Simulation summary

| formula | space group | method | remark | enthalpy of mixing ΔH_mix from the R3m end members Tl3AsSe3 and Tl3AsS3 [meV/atom] |
|---|---|---|---|---|
| Tl3AsSe2S | Cm | LDA | doubtful: it includes the strain energy of another functional's geometry | 2.625 |